Simulation summary

Task: estimate the DFT (r2SCAN) result for Fe5Ge2 (C2/m).
Answer: shear modulus 55 GPa and Young's modulus 147 GPa

Q: What does DFT (r2SCAN) give for perovskite LaZrO₂N?
A: The shear modulus is 94 GPa and the Young's modulus is 240 GPa.

Q: What does DFT (r2SCAN) give for NaHo₄S₅ (Immm)?
A: The shear modulus is 53 GPa and the Young's modulus is 132 GPa.

Q: What does r2SCAN+U+rVV10 give for Ni₂Mn₃O₈ (P6₃mc)?
A: The shear modulus is 50 GPa and the Young's modulus is 138 GPa.

Q: What does DFT (r2SCAN) give for Nb₂B₃ (Cmcm)?
A: The shear modulus is 221 GPa and the Young's modulus is 528 GPa.

Q: What does DFT (r2SCAN) give for B2 MgAg?
A: The shear modulus is 32 GPa and the Young's modulus is 83 GPa.

Task: estimate the DFT (r2SCAN) result for perovskite NdRhO3 (Pnma).
Answer: shear modulus 71 GPa and Young's modulus 189 GPa

Task: estimate the r2SCAN+rVV10 result for Sc₃AsTe₂ (R3̄m).
Answer: shear modulus 48 GPa and Young's modulus 119 GPa

Q: What does DFT (r2SCAN) give for CsTbCdSe₃ (Cmcm)?
A: The shear modulus is 16 GPa and the Young's modulus is 39 GPa.

Q: What does r2SCAN+U give for Li₂NiTiO₄ (P2/m)?
A: The shear modulus is 78 GPa and the Young's modulus is 196 GPa.

Task: estimate the DFT (r2SCAN) result for LaMoN₃ (C2/c).
Answer: shear modulus 39 GPa and Young's modulus 102 GPa

Q: What does DFT (r2SCAN) give for La₁₀Bi₈O₂₇ (P1)?
A: The shear modulus is 29 GPa and the Young's modulus is 75 GPa.

Task: estimate the r2SCAN+rVV10 result for orthorhombic Cu₃AsS₄.
Answer: shear modulus 37 GPa and Young's modulus 97 GPa
As measured, Cu3AsS4 (phase not stated) has a shear modulus of 47.5 GPa (298 K, ultrasound) and a Young's modulus of 132 GPa (298 K).

Task: estimate the DFT (r2SCAN) result for GaAlO₃ (Pna2₁).
Answer: shear modulus 91 GPa and Young's modulus 240 GPa

Task: estimate the DFT (r2SCAN) result for GaS (R3m).
Answer: shear modulus 17 GPa and Young's modulus 42 GPa

Q: What does r2SCAN+U give for Na4FeO4 (P-1)?
A: The shear modulus is 30 GPa and the Young's modulus is 77 GPa.

Task: estimate the DFT (r2SCAN) result for Li2MgSnS4 (I-4).
Answer: shear modulus 17 GPa and Young's modulus 45 GPa

Task: estimate the DFT (r2SCAN) result for Mn₈Si₂B₃ (Pmmn).
Answer: shear modulus 115 GPa and Young's modulus 275 GPa

Q: What does DFT (r2SCAN) give for CuRh2Te4 (C2/m)?
A: The shear modulus is 28 GPa and the Young's modulus is 75 GPa.

Q: What does DFT (r2SCAN) give for monazite-type CaSO4 (P21/c)?
A: The shear modulus is 38 GPa and the Young's modulus is 97 GPa.
Experiment gives CaSO4 (anhydrite, Cmcm) a shear modulus of 29.1 GPa and a Young's modulus of 87 GPa.

Q: What does DFT (r2SCAN) give for TlBS₂ (R3̄m)?
A: The shear modulus is 12 GPa and the Young's modulus is 30 GPa.

Q: What does DFT (r2SCAN) give for TmIr₃Ge₇ (R3̄c)?
A: The shear modulus is 96 GPa and the Young's modulus is 241 GPa.

Q: What does DFT (r2SCAN) give for RhPdB (Fdd2)?
A: The shear modulus is 66 GPa and the Young's modulus is 180 GPa.

Task: estimate the DFT (r2SCAN) result for Ti₅Rh₆Cu (Immm).
Answer: shear modulus 65 GPa and Young's modulus 176 GPa

Task: estimate the r2SCAN+rVV10 result for MgSn2O5 (Cmcm).
Answer: shear modulus 66 GPa and Young's modulus 174 GPa

Task: estimate the DFT (r2SCAN) result for γ-TiCu (P4/nmm).
Answer: shear modulus 67 GPa and Young's modulus 175 GPa
In experiments on TiCu (amorphous), the Young's modulus is 98.1 GPa.

Q: What does DFT (r2SCAN) give for CaPtGe₂ (Immm)?
A: The shear modulus is 46 GPa and the Young's modulus is 119 GPa.

Q: What does DFT (r2SCAN) give for NaMgAs (P4/nmm)?
A: The shear modulus is 23 GPa and the Young's modulus is 57 GPa.

Q: What does DFT (r2SCAN) give for bismuth niobate (BiNbO₄) (Pnna)?
A: The shear modulus is 35 GPa and the Young's modulus is 92 GPa.

Task: estimate the DFT (r2SCAN) result for Sc₂Fe₃Co (R3̄m).
Answer: shear modulus 76 GPa and Young's modulus 189 GPa

Q: What does DFT (r2SCAN) give for RaSr₂MgSi₂O₈ (P3̄m1)?
A: The shear modulus is 68 GPa and the Young's modulus is 170 GPa.

Task: estimate the DFT (r2SCAN) result for Mg₃Pd₄Bi (Im3̄m).
Answer: shear modulus 30 GPa and Young's modulus 82 GPa